| crystal | symmetry | method | DOS at E$_F$ with SOC [per eV per atom] |
|---|---|---|---|
| Cs$_3$TlMg$_2$Cl$_9$ | P$\bar{3}$m1, No. 164 | r2SCAN+rVV10 | 0.23 |
| SrNiBi2 | C2/m | r2SCAN+rVV10 | 0.72 |